Computed values

With revTPSS, we obtain for Sn3Si4C3 in #160 (remark: doubtful: it includes the strain energy of another functional's geometry) a ΔE_f of 0.55 eV atom⁻¹.